[PBEsol] Al-doped Σ11(113)[1-10] symmetric tilt grain boundary in bcc Mo, boundary loaded with 1.01 solute atoms per nm² (remark: the same calculation in r2SCAN missed its lab check): solute segregation energy from its most stable site in bulk Mo to the most favourable segregation site (negative for exothermic segregation) = -0.35 eV